DFT results

Formula & Space group & System & Method & Remark & Core-level V 2p binding-energy shift relative to vanadium (V, not a vacancy) on Si's site at charge +1 [eV] & Initial-state component of the V 2p binding-energy shift, referenced to vanadium (V, not a vacancy) on the Si site, q = +1 [eV] & V 2p core-level shift, final-state (screening) term, relative to vanadium (V) on the Si sublattice in the +1 charge state [eV] \\
\hline
4H-SiC & P6$_3$mc & C self-interstitial complexed with a vanadium-on-Si substitution, 4H polytype, charge -1, on the Si site with 4 C at 1.88 to 1.89 Å and the C site with 4 Si at 1.89 Å, atom: V with 5 C at 1.63 to 2.47 Å, part of the defect & r2SCAN ΔSCF & such values missed their lab check, which had only other elements & -3.51 & -3.72 & 0.21 \\